Computed values

| Crystal | Symmetry | Case | Functional | Remark | Result |
|---|---|---|---|---|---|
| (0001) surface of β-Si₃N₄ with NH₂ and NH coverages of 6.0 and 6.0 nm⁻² | - | N atom (in C6H23HfN6Ti; bonded to 2 H, Hf and Ti) of the adsorbed product of the step Hf-N-H* + Ti(NMe2)4 → Hf-N-Ti(NMe2)3* + HNMe2 (earlier: HfCl4 binds at N-H and loses Cl as HCl, then NH3 replaces the grafted group's Cl with NH2, releasing HCl (three times)), surface concentration Γ = 0.67 nm⁻² | r2SCAN+rVV10 | the product may have lower forms | length of the N–H bond 1.01 Å; length of the N–Hf bond 2.18 Å; length of the N–Ti bond 2.38 Å; height relative to the topmost heavy atom of the surface before adsorption 2.5 Å |
| Si-terminated hexagonal MoSi₂(10-11) with adsorbed CH₃CH₂CH₂CH₂ | - | - | RPBE//rev-vdW-DF2 | the same calculation in rev-vdW-DF2 missed its lab check | energy of formation from CH₄(g) and H₂(g) 2.88 eV |
| Cu | Fm-3m, cubic | brittle cleavage along a (111) sheet of Ca solutes occupying Cu lattice sites, Γ_Ca = 4.52 nm⁻² (1 per 4 primitive 2D cells), cell charge q = 0, cleavage between atomic planes spaced by 2.06 Å, pre-cleavage state with Ca in the host | r²SCAN | - | Ca Bader charge 1.15 e; minimum Ca-Cu distance 2.527 Å; dilation normal to the plane of the sheet 0.36 Å |
| SiMe3Cl adsorbed on α-cristobalite SiO2(101) with 4.9 single silanols per nm² | - | non-dissociative adsorption, θ = 0.61 nm⁻² | r2SCAN+rVV10 | - | surface deformation energy 0.18 eV; ΔE_def of the adsorbate 0.04 eV; interaction energy between the distorted adsorbate and distorted surface -0.79 eV; nonlocal correlation contribution to the adsorption energy (dispersion) -0.28 eV |
| Bi-doped SiGe (F-43m, 7.3×10²⁰ cm⁻³, 3.12% of Si sites substituted) | - | non-SOC calculation, ordered alloy host at its undoped r2SCAN lattice constants, periodic neutral impurity array | HSE06 on r2SCAN geometries | not checked against measurements; the mass is rough, as the band is strongly mixed | band velocity renormalization v/v_undoped at the Fermi surface (corrected for Brillouin-zone folding) 0.95 |
| low-density a-InGaZnO₄ (ρ = 4.75 g/cm³) | - | Ga atom (neighbours O at 1.81, 1.82 and 1.87 Å; nearest metal In at 2.81 Å; 1.85 Å from the defect) with the most spin in its sphere at an O vacancy (charge +1; the missing O was bonded to 2 In and 1 Ga; nearest metals Ga at 1.8 Å, In at 2.1 Å, Zn at 3.3 Å, In at 3.5 Å and In at 3.7 Å) | r²SCAN | a learned potential made the glass; this form is never the stable one in HSE06 | s-like net spin within the atom's PAW radius 0.053 electrons; spin-up minus spin-down p occupancy of the atom's PAW sphere 0.075 electrons; d-orbital spin population in the atom's PAW sphere 0.013 electrons |
| onefold-coordinated O atom bonded to a single Hf near the interface of amorphous HfO₂ on monolayer MoS₂ | - | 2.0 Å into the a-HfO₂ from interface 1 | TASK | one site in one model; the same calculation in HSE06 missed its lab check | defect effective U parameter centered on charge state 0 0.22 eV |
| monoclinic ZrO₂ | P2₁/c, monoclinic | point defect Cl_{O}, 4e site, 3 Zr + 1 O neighbors, mean distance 2.21 Å | r2SCAN with HSE06 band edges + a polaron self-interaction correction | the host's gap may be too narrow; this method missed its lab check | (0/+1) level relative to the valence band maximum 4.81 eV; (0/+1) level's depth below the conduction band minimum 0.40 eV |
| amorphous In-Ga-Zn oxide (In:Ga:Zn = 3:1:1) | - | O atom (bonded to 3 In and 1 Ga; 2.60 Å from the defect) at an O vacancy (charge 0; the missing O was bonded to 2 In and 1 Zn; nearest metals In at 2.0 Å, Zn at 2.1 Å, In at 2.6 Å, In at 2.7 Å and Ga at 3.4 Å) | HSE06 on r2SCAN geometries | such values missed their lab check; a learned potential made the glass; it may ionize in a larger cell | oxygen-17 quadrupolar coupling C_Q 2.95 MHz |
| hydroxylated α-Al₂O₃(0001) surface with 15.3 bridging OH groups per nm² | - | band of the O-H stretch of weakly hydrogen-bonded OH bonded to two Al (mixed with the O-H stretch of hydrogen-bonded OH bonded to two Al; one mode per cell) at the reacting site after the step O-H* + SiMe3Cl → O-SiMe3* + HCl, cell area 1.4 nm² | GGA-PBEsol | such values missed their lab check in r2SCAN+rVV10; the product may have lower forms | harmonic vibrational wavenumber ν̃ 3703 1/cm |
| the reaction Al(N(CH3)2)(dmap)* → Al(N(CH3)2)* + dmap* on Al-terminated θ-CuAl2(001) | - | dmap: 1-dimethylamino-2-propoxide | optB88-vdW//rev-vdW-DF2 | the same calculation in rev-vdW-DF2 missed its lab check | E_a from the adsorbed reactant 1.44 eV |
| bare W(110) | - | surface W atom (bonded to 10 W, and to O of the adsorbate; 0.1 Å above the adsorbate-free surface's top heavy atom; one of 4 alike) beside reacted MeSO3H (split into CH3O2S (on W) and OH (on W)), coverage 0.88 per nm² | r2SCAN on r2SCAN+rVV10 geometries | other products may be lower | ground-state Bader charge of W 0.25 e; Bader charge on W in the core-hole state, including the charge of the hole -0.30 e; full span of initial-state W 4f7/2 XPS shifts within the set of like atoms (highest − lowest) 0.10 eV |
| amorphous In-Ga oxide (In:Ga = 3:1) | - | O atom (bonded to 3 In and 1 Ga at 1.81 to 2.55 Å), defect-free, quenched sample 1 | r²SCAN | such values missed their lab check; a learned potential made the glass | oxygen-17 quadrupolar coupling C_Q 4.03 MHz; quadrupolar asymmetry 0.70 |
| isolated neutral Ru–Sn diatomic system | - | most stable electronic state found, E = 0 for the dissociated atoms | scalar-relativistic CCSD(T) | not checked against measurements | V(r = 1.6 Å) 16.78 eV; V(r = 1.8 Å) 4.736 eV; V(r = 2 Å) -0.471 eV |
| BBr₃(a) → BBr₂(a) + Br(a) on the Mo(110) facet | - | - | harmonic transition-state theory on rev-vdW-DF2 | this method missed its lab check on barriers; the saddle is mainly another motion than the bond's breaking; a reactant or product has no intact minimum | 200 °C forward rate constant, log10(k/s⁻¹) 11.8; 300 °C forward rate constant, log10(k/s⁻¹) 11.9; 400 °C forward rate constant, log10(k/s⁻¹) 12.0; log10 of the reactive sticking coefficient at 300 °C 0.0 |
| S vacancy with added 2 F near the interface of amorphous SiO2 on monolayer MoS2 | - | distance to interface 1 = 1.5 Å, in 1L-MoS₂ | r2SCAN+rVV10 | one site in one model; a nearby site is lower; a lower state of another sort isn't counted; not checked against measurements | binding energy of 2 F relative to free atoms (positive = bound), in charge state 0 before and after 7.42 eV; binding energy (positive if bound) relative to 2 free F atoms (Fermi level at the VBM of monolayer MoS2) 7.42 eV |
| Ga(NMe2)3 adsorbed on bare β-Ga2O3(010) | - | coverage 0.73 per nm², reacted: split into GaC4H12N2 (on Ga and O) and C2H6N (on Ga), 1 Ga-N bond opened | ωB97M-V//r2SCAN+rVV10 | not checked against measurements; counts from the monomer, though the vapour can be largely dimers; the surface is metastable, as it has a lower form; other products may be lower | E_ads for reactive adsorption from the gas phase (negative if exothermic) -5.17 eV |
| substitutional fluorine impurity (F_O) in amorphous In₂O₃ | - | mean across sites | HSE | a learned potential made the glass; not checked against measurements; the sites that gave a value needn't be typical | ΔE_rxn of O vacancy filling (½F₂ reference, charge 0 → +1, E_F = E_C, negative when favored) -4.74 eV; ΔE_rxn of O vacancy filling (½F₂ reference, charge +2 → +1, E_F = E_C, negative when favored) -3.90 eV |
| amorphous In-Zn oxide (In:Zn = 2:1) | - | In atom (bonded to 5 O; 3.87 Å from the defect) at an O vacancy holding one H (charge -1; as H on metal; the missing O was bonded to 3 In and 1 Zn; nearest metals In at 1.8 Å, In at 2.0 Å, Zn at 2.1 Å, In at 3.2 Å and In at 3.4 Å) | r²SCAN | not checked against measurements; a learned potential made the glass; it may ionize in a larger cell; metals trap two of the electrons, and in HSE06 such forms are almost never as stable as charge +1; includes a lasting rearrangement of the glass; without the cell's charged background, about 0.2 eV higher per unit of positive charge; with the core hole its sign may differ | In 1s binding energy shift in the initial-state approximation, relative to the In mean in the pristine film 0.31 eV; ΔE_B(In 1s, initial state) with respect to the same site in the defect-free cell 0.18 eV |
| amorphous RuO₂ film on Ru(0001) bearing 3.8 OH/nm² (model of the native oxide on Ru) | - | inhibitor layer of butanethiol (bound by BuSH + OH* → C4H9S* + H2O), supercell area 1.57 nm², surface density 0.6 molecules per nm² | r2SCAN+rVV10 | one patch of a glass that a learned potential made; sensitive to the site | mean sulfur-ruthenium bond length to the surface 2.40 Å; mean charge of a molecule's largest adsorbed fragment from Bader analysis -0.04 e; change in surface dipole moment per simulation cell from the uninhibited surface (positive when its positive end faces outward) 0.31 e Å |
| uncovered (111) face of CoSi₂ with a terminal silicon–cobalt–silicon trilayer | - | C atom (bonded to 3 H and C; C-C 1.54 Å) of intact adsorbed AlEt3, surface concentration Γ = 0.91 nm⁻² | r2SCAN ΔSCF on r2SCAN+rVV10 geometries | its lab check passed, but had no case like this; at best metastable, as a reacted form is lower | C 1s binding energy (referenced to the Fermi level, calibrated to one measured line) 284.14 eV |
| V_O in a-In-Ga-O (In:Ga = 1:2) | - | 180-atom supercell, sample 8 | r²SCAN | a learned potential made the glass; not checked against measurements; the RPA puts such levels lower in energy; corrected for the glass's own relaxation | E_CBM − ε(+2/0), each charge state in its own ground-state site -0.43 eV |
| P42/mnm SnO₂ containing 5.7×10²⁰ W atoms/cm³ in place of 2.08% of the Sn atoms | - | non-SOC calculation, ordered array of neutral impurities, host at its undoped r2SCAN lattice constants | r²SCAN | not checked against measurements; one dopant per cell can't show mixed charge states | number of delocalised electrons contributed per dopant 1 |
| 4H-SiC(0001) surface with each topmost Si atom capped by one H atom | - | O atom (in H2O, which has no bond to the surface; bonded to 2 H; accepting an H bond from O) of reacted H2O2 (split into OH (with H from the slab, on Si) and H2O (with no bond to the surface)), surface concentration Γ = 1.02 nm⁻² | r2SCAN on r2SCAN+rVV10 geometries | other products may be lower | ground-state Bader charge of O -1.26 e; Bader charge on O in the core-hole state, including the charge of the hole -0.83 e; gain in QTAIM electron population of the adsorbate due to the core hole (exaggerates the charge transfer) 0.13 |
| wurtzite GaN | P6₃mc, hexagonal | Hᵢ–Hᵢ pair, most stable geometry for each charge state | r²SCAN | the pair may not be bound; not checked against measurements | ΔV_rel (q = +2, E_F = E_V) 12.8 Å³; relaxation volume (charge state +2, electron reservoir at the CBM) 24.2 Å³; slope of defect formation energy vs. (001) biaxial tensile strain, charge state +2, Fermi level at VBM -256 meV/%; rate of change of the formation energy with uniaxial-stress tensile strain along [100], q = +2, Fermi energy at the valence band edge, lowest value over orientations -102 meV/%; strain coefficient of the formation energy (tension positive) for uniaxial loading along [100] with free lateral relaxation, most positive over orientations, charge +2, Fermi level at E_V -79 meV/% |
| gas-phase reaction SeCl(OEt) → SeCl + OEt | - | - | PBE0-D3(BJ) | not checked against measurements | DH_298 (bond dissociation enthalpy) 217.2 kJ/mol; reaction entropy at a temperature of 298 K and a pressure of 1 bar 165 J/(mol K) |
| gaseous P(SH)⁻ | - | doublet, anion of: (sulfanyl)phosphorus | ωB97X-D3(BJ) | - | stockholder (Hirshfeld) charge on P -0.69 e; Hirshfeld charge q(SH) -0.31 e; Hirshfeld N_α − N_β for the P atom 0.85; Hirshfeld spin population on the sulfanyl ligand 0.15 |
| gas-phase reaction La(OMe)3 + NH3 → La(NH2)(OMe)2 + MeOH | - | - | transition-state theory on PBE0-D3(BJ)//ωB97M-V | not checked against measurements; the saddle lies below the separated products; the reactants first form a complex; the barrier from the reactants' complex may be much higher | log10 of the rate per molecule in s⁻¹ at a co-reactant partial pressure of 100 Pa and 200 °C -1.7; log10 of the rate per molecule in s⁻¹ at a co-reactant partial pressure of 100 Pa and 300 °C 0.0; log10 of the rate per molecule in s⁻¹ at a co-reactant partial pressure of 100 Pa and 400 °C 1.2 |
| Ta | Im-3m, cubic | bound vacancy–fluorine pair, F adjacent to 5 Ta | r2SCAN+rVV10 on rescaled r2SCAN geometries | not checked against measurements | vacancy trapping energy of interstitial fluorine neglecting zero-point energy (positive when trapping is favorable) 1.91 eV; energy released when the vacancy captures an interstitial F atom (positive if exothermic, with r²SCAN zero-point correction) 1.92 eV |
| a-In-Ga-O (cation ratio In:Ga = 1:1) | - | O atom (bonded to 4 In; 3.04 Å from the defect) at an O vacancy (charge +2; the missing O was bonded to 3 In; nearest metals In at 1.9 Å, In at 2.3 Å, In at 2.4 Å, In at 3.1 Å and Ga at 3.2 Å) | LAK on r2SCAN geometries | such values missed their lab check; a learned potential made the glass | oxygen-17 quadrupolar coupling C_Q 1.49 MHz |
| an isolated pair of neutral He and Mn atoms | - | lowest electronic state found, head-on collision, by centre-of-mass energy | scalar-relativistic CCSD(T) | not checked against measurements | r_min(E = 1000 eV) 0.2178 Å; r_min(E = 3000 eV) 0.1156 Å |
| Si₂₇C₁₈O₄₅H₅₄ model of organosilicate glass (SiCOH) with a methyl-to-silicon ratio of 2:3 | - | reaction Si-O + HBr → Si-Br + H-O of one molecule with one Si-O bond, encounter complex before reaction at one typical 1.62 Å bond, first shell of attacked Si: 4 O, of departing O: 2 Si, angle at O 139° | r2SCAN+rVV10 | the glass is a bond-switching model | q_Bader(attacked Si) 3.26 e; Bader charge of the leaving oxygen -1.65 e; net atomic charge of the molecule's Br from Bader analysis -0.26 e; Bader charge q(H) of the transferred atom 0.25 e |